Task: estimate the HSE06 result for a Ge atom (bonded to 4 O at 1.73 to 1.75 Å; 3.7 Å into the amorphous GeO2 from the interface) in a stack of GeO2 film on the Ge(111) substrate (remark: one small model of the interface).
Answer: q_IAO(Ge) in the ground state 1.67 e

Q: What does RPBE ΔSCF on r2SCAN+rVV10 geometries give for a Cl atom (bonded to Mo, and to Ni of the surface) of intact adsorbed MoO2Cl2 on bare NiSi (010) substrate (Pnma axes, b < a, c) (coverage 0.89 × 10¹⁴ cm⁻²) (remark: its lab check passed, but had no case like this; the thin slab distorts; the surface is metastable, as it has a lower form)?
A: The Cl 2p3/2 core-electron binding energy (CEBE) from EF on a scale anchored to one measured line is 198.66 eV.

Task: estimate the PBEsol result for A15 Nb3Sb (at the r2SCAN equilibrium geometry).
Answer: ballistic-limit conductance per cross-sectional area, current crossing the (001) plane 0.232 ×10¹⁵ S/m², ballistic-limit conductance per cross-sectional area, current crossing the (110) plane 0.240 ×10¹⁵ S/m² and ballistic-limit conductance per cross-sectional area, current crossing the (111) plane 0.247 ×10¹⁵ S/m²

Task: estimate the LDA result for polar o-phase HfO2 with Zr replacing 50% of the cations plane by plane, in adjacent cation planes normal to its a axis (cell and ions relaxed to zero stress, Hf16Zr16O64 cell, single-domain state, 1 along the long axis, 3 along P measured from the fluorite phase) (remark: not checked against measurements).
Answer: second-order elastic constant C44 92 GPa, second-order elastic constant C55 99 GPa and second-order elastic constant C66 138 GPa

Q: What does rev-vdW-DF2 give for a substitutional Sn impurity at a lattice site 2.2 Å beneath the (110) surface of Ta (remark: this method missed its lab check on pure metals)?
A: The substitutional defect formation energy with chemical potentials from solid α-Sn and solid Ta is 0.35 eV and the ΔE_seg (this site minus the equivalent site at 4.6 Å depth) is 0.51 eV.

Q: What does ωB97M-V//r2SCAN+rVV10 give for ZnEt2 adsorbed on AlN(0001), with NH2 on three in four of the top Al atoms and NH3 on the rest (coverage 1.00 per nm², intact) (remark: not checked against measurements; the slab has an unscreened polarization field)?
A: The adsorbate binding energy Eb (more negative = stronger binding) is -0.63 eV.

Task: estimate the HSE06 on r2SCAN geometries result for Te-doped 3C-SiC (F-43m, 7.6×10²⁰ cm⁻³, 1.56% of Si sites substituted) (neutral dopants arranged periodically, fixed undoped r2SCAN cell, without spin-orbit interaction) (remark: not checked against measurements).
Answer: shift of the valence band maximum on doping, referenced to the host atomic cores -0.046 eV, valence-band-edge spectral weight after doping 98 %, atom-projected weight of Te at the valence band edge EV 0.3 %, CBM shift upon doping, with host-core alignment -0.165 eV, band-unfolding weight of the CBM state 98 % and Te character at the bottom of the conduction band 7.8 %

Task: estimate the ωB97X-D3(BJ) result for the transition state of the gas-phase protolysis IrF6 + HN(CH3)2 → Ir(N(CH3)2)F5 + HF (doublet path) (remark: spin-contaminated).
Answer: H-F distance (forming bond) 0.97 Å and Mayer bond order of the incipient H···F bond 0.83

Q: What does RPBE//rev-vdW-DF2 give for the reaction Ti(N(CH3)2)2NCl* → Ti(N(CH3)2)2Cl* + N* on N/Ti-terminated TiN(100) (remark: this method puts whole depositions too far uphill)?
A: The ΔE of reaction with adsorbates at infinite separation is 2.65 eV.

Q: What does rev-vdW-DF2 give for an ordered monolayer of the thiol C6H6S (R-SH → RS* + ½ H2, R = phenyl) on bare Ag(111) (3.47 molecules per nm², 1 per cell) (remark: this kind of calculation missed its lab check; without the metal adatoms that real thiolates bind; such changes were mostly too negative)?
A: The work function shift relative to the uncoated surface is -0.38 eV.

Q: What does r2SCAN+rVV10 + transition-state theory with a kT/h prefactor give for three-coordinated Si defect (2 × N, 1 × O neighbors) near the interface of Si(001) with Si4O5N2 (1.9 Å into the amorphous Si4O5N2 from interface 1, total charge 0, reaction: Si• + H2O → Si-OH + H) (remark: one path at one site in one model; an end point may not be fully relaxed; more than one step, with one saddle converged; not checked against measurements)?
A: The log10 of the reverse-reaction rate per second with zero-point vibrational energy correction, 125 °C is 5.4 and the log10 of the reverse-reaction rate per second with zero-point vibrational energy correction, 400 °C is 8.7.

Q: What does r2SCAN+rVV10 give for an isolated slab of 6 cation layers cleaved from bulk rutile TiO2 (P42/mnm) along the (110) plane (adsorbate-free) (remark: not checked against measurements)?
A: The average bond length d_avg in cation layer 1 from the surface (mean of both sides of the slab) is 1.916 Å, the average bond length d_avg in cation layer 2 from the surface (mean of both sides of the slab) is 1.941 Å and the average bond length d_avg in cation layer 3 from the surface (mean of both sides of the slab) is 1.947 Å.

Task: estimate the ωB97M(2)//PBE0-D3(BJ) result for the gas-phase reaction Ge(OtBu)4 + NH3 → Ge(NH2)(OtBu)3 + tBuOH (remark: not checked against measurements).
Answer: reaction enthalpy at 298 K 36.2 kJ mol⁻¹

Q: What does ωB97M-V//r2SCAN+rVV10 give for the reaction N-H* + RuCp2 → N-Ru(C5H5)* + CpH (first ligand exchange) on β-Si3N4(0001) bearing 6.0 NH2 groups and 6.0 NH groups per nm² (periodic surface cell, 1.50 nm²) (remark: not checked against measurements)?
A: The adsorption energy before reaction, E(adsorbed) − E(separated) is -0.62 eV, the net reaction energy including product desorption, from separated reactants to separated products is 2.83 eV, the overall reaction energy at the best site found, separated reactants to separated products is 2.13 eV, the product-complex energy relative to the separated reactants (products adsorbed, not yet desorbed) is 1.67 eV and the energy cost of desorbing the gaseous product from the surface is 1.16 eV.

Q: What does ωB97X-D3(BJ) give for gaseous GeH3(OiPr)⁻ (doublet, anion of: isopropoxygermane) (remark: the ion is at best metastable)?
A: The Hirshfeld charge on Ge is -0.04 e, the minimum q_Hirshfeld among terminal H ligands of the central Ge atom is -0.19 e, the highest net Hirshfeld charge among H atoms bonded only to the central Ge is -0.13 e, the Hirshfeld charge on the isopropoxide ligand is -0.50 e, the Hirshfeld ρs(Ge) is 0.58 and the minimum Hirshfeld spin population on a terminal H atom bonded to the central Ge is 0.01.

Q: What does HSE06 give for a Cu interstitial defect in m-HfO2 (charge 0, spin 1/2, about C1 symmetry, nucleus: Hf with 7 O at 2.08 to 2.26 Å and 1 Cu at 2.70 Å, 2.7 Å from the atom with the most spin) (remark: this charge is never the stable one)?
A: The site spin magnetisation (Voronoi-cell integration) is 0.111 electrons, the PAW-sphere s spin population of the atom is 0.001 electrons, the p-projected spin magnetization within the atom's PAW sphere is 0.002 electrons and the atomic d spin population ρd (PAW sphere) is 0.095 electrons.